We ran r2SCAN on the neutral Ag vacancy (11-fold site) in InAg5F8 [No. 82] (28-atom cell, from the pure elements) and found that its formation energy is 0.90 eV.
When the (010) surface of MgSnPAs [Cc] (4.2 Å film) is calculated with r2SCAN, the ionization potential is 5.78 eV.
When the (110) surface of IrIn2 [Fm-3m] (4.5 Å film) is calculated with LDA, the electron work function is 4.53 eV.
We ran r²SCAN+D3(BJ)-ATM+SOC on ZnSnS2 [No. 8] and found that its formation energy from the elements is -0.61 eV per atom.
When neutral interstitial Li in Al2In3NP4 [No. 8] (30-atom cell, from the pure elements) is calculated with BLYP+D3 (remark: doubtful: it includes the strain energy of another functional's geometry), the formation energy is -0.01 eV.
We ran HSE06 on neutral Y on the Ge site (site 2 of 3) in GaCu3Y2Ge4 [No. 115] (30-atom cell) and found that its DOS within ~0.4 eV of EF is 0.279 states/eV per atom.
We ran v2-sregTM on Ta3Pt [Pm-3n] and found that its DOS within ~0.4 eV of EF is 0.997 states/eV per atom.
When the neutral K vacancy in KB2TaO6 [No. 31] (40-atom cell) is calculated with HSE06 (remark: doubtful: a hybrid seldom loses a moment, so this one has probably kept a false state from its start), the calculated max. energy gap near EF is 5.274 eV, the calculated energy gap between occupied and unoccupied states is 0.000 eV, the net spin magnetic moment per cell is 0.000 μB and the largest atomic spin magnetic moment is 0.000 μB.
We ran vdW-DF-cx on the (11-20) surface of RhPt3 [R-3m] (5.5 Å film) and found that its calculated electronic band gap is 0.00 eV.
We ran r²SCAN+SOC on the (10-10) surface of Mg3Y3Pd2Au [P-62m] (6.4 Å film) and found that its electron work function is 3.09 eV.
We ran PBEsol on NbHf4N4 [No. 87] and found that its DOS within ~0.4 eV of EF is 0.333 states/eV per atom.
When Ir2FeMg [No. 225] is calculated with r2SCAN, the compression modulus is 210 GPa.
We ran r²SCAN+D3(BJ)-ATM on neutral interstitial Cu in Sr3Li4Si2N6 [No. 12] (45-atom cell, from the pure elements) and found that its formation energy is 4.61 eV.
When a neutral Te-on-Se antisite (site 1 of 2) in Zn6S3Se2Te [Cm] (36-atom cell, from the pure elements) is calculated with PET-MAD-S 1.6 (machine-learned potential), the formation energy is 0.82 eV.
When an Al-for-Zn substitution in ordered Cd0.75Zn0.25S0.25Se0.75 [No. 38] (1 in 4) is calculated with r2SCAN, the calculated max. energy gap near EF is 1.252 eV and the calculated energy gap between occupied and unoccupied states is 0.000 eV.
When the neutral La vacancy (site 1 of 2) in La4CaTe5 [No. 139] (50-atom cell) is calculated with r2SCAN, the mean outward relaxation of the nearest neighbours around the defect is -0.054 Å and the largest displacement magnitude among host-lattice atoms is 0.064 Å.
When the neutral Ga vacancy (next to 3 As and 1 P) in GaIn2PAs2 [No. 156] (48-atom cell, from the pure elements) is calculated with r²SCAN+D3(BJ), the formation energy is 3.84 eV.
We ran r2SCAN on the neutral Fe vacancy (site 2 of 4) in Fe13Si3 [No. 221] (32-atom cell) and found that its DOS within ~0.4 eV of EF is 0.651 states/eV per atom, its degree of spin polarisation around EF is -33.79 %, its net spin magnetic moment per cell is 54.99 μB and its largest atomic spin magnetic moment is 2.672 μB.
We ran PBEsol on a neutral Sb vacancy in Zr2Ni4GaSb [P-3m1] (32-atom cell) and found that its DOS within ~0.4 eV of EF is 0.604 states/eV per atom.
When CrMn4RbS8 [No. 8] is calculated with SevenNet-l3i5 (machine-learned potential), the arithmetic mean of the Voigt and Reuss shear moduli is 20.28 GPa, the E_Hill is 8.35 GPa, the frequency of the highest optical mode at Γ in the computed cell is 340.6 cm⁻¹, the enthalpy of mixing ΔH_mix from the C2/m end members RbCr5S8 and RbMn5S8 is 2.634 meV/atom, the polycrystalline Poisson's ratio ν (Hill average) is -0.794 and the polycrystalline P-wave velocity is 2.616 km/s.
When Sc2Se [No. 194] is calculated with PET-OMat-S (machine-learned potential), the V/N is 22.8 Å3/atom.
When RhGeTe(010) surface [No. 61] (9.6 Å film) is calculated with PET-OMat-S (machine-learned potential), the surface energy per unit area is 0.88 J/m².
When the neutral O vacancy (3-fold site) in nickel selenite [No. 62] (40-atom cell) is calculated with HSE12 (remark: not the ground state), the calculated max. energy gap near EF is 3.009 eV, the calculated energy gap between occupied and unoccupied states is 3.009 eV, the net spin magnetic moment per cell is 16 μB and the largest atomic spin magnetic moment is 1.798 μB.
We ran PBEsol on a Sn-for-S substitution (site 7 of 7) in CdAg4Ge2S7 [No. 9] (1 in 14) and found that its substitution energy E_sub is 1.70 eV.
When CuScBaTe3(010) surface [No. 11] (8.5 Å film) is calculated with HSE06, the ionization potential is 5.16 eV.
When an Y-for-Zr substitution in Ru3ZrC [No. 221] (1 in 8) is calculated with r²SCAN+D3(BJ), the substitution energy E_sub is 0.35 eV.
When ordered Cd0.5Hg0.5S0.25Te0.75 [No. 8] is calculated with PBEsol, the formation energy from the elements is -0.27 eV per atom.
We ran PET-OMAD-S (machine-learned potential) on ordered TiPtGe0.5Si0.5 [No. 160] and found that its arithmetic mean of the Voigt and Reuss shear moduli is 63.35 GPa, its E_Hill is 168.4 GPa, its elastic stiffness c11 is 259.9 GPa, its elastic stiffness c12 is 121.9 GPa, its elastic stiffness c13 is 109.9 GPa and its elastic stiffness c33 is 273.9 GPa.
When the neutral S vacancy (site 4 of 5) in Sn3ZrS5Se3 [No. 156] (36-atom cell, from the pure elements) is calculated with rVV10, the formation energy is 1.20 eV.
We ran r²SCAN+D3(BJ) on a Te-for-S substitution (next to 2 Sn and 1 Ta) in Sn3TaS4Se4 [No. 10] (1 in 8) and found that its DOS within ~0.4 eV of EF is 0.189 states/eV per atom.
We ran PBEsol on the neutral Co vacancy (site 3 of 3) in Co9ZrHf2 [No. 12] (36-atom cell) (remark: doubtful) and found that its net spin magnetic moment per cell is 22.24 μB.
When neutral As on the Au site in AuCaAs [No. 186] (24-atom cell, from the pure elements) is calculated with SCAN+rVV10 (remark: doubtful), the formation energy is 1.78 eV.